Simulation summary

According to rMS-RPBEl, a (100)-oriented CaAuGa surface [Imm2] (t_film = 9.0 Å) (remark: doubtful: it includes the strain energy of another functional's geometry) has a γ_surf of 0.9 J/m^2.

According to HLE17, BeAg₂SiTeSe₃ [P1] has a 50th-percentile optical transition energy of 5.517 eV.

At the HSE level, a (010)-oriented LaInO₃ surface [P2₁/m] (t_film = 8.2 Å) shows a calculated smallest direct gap of 3.979 eV.

According to GGA-PBEsol, a neutral iron-on-nickel antisite defect in Fe₂CoNi [Cm] (36-atom host supercell) has a D(E) averaged from about 0.4 eV below to about 0.4 eV above EF of 1.375 states/eV per atom, a spin polarization P close to the Fermi level of -20.16 % and a max. atomic spin moment ms of 2.643 μ_B.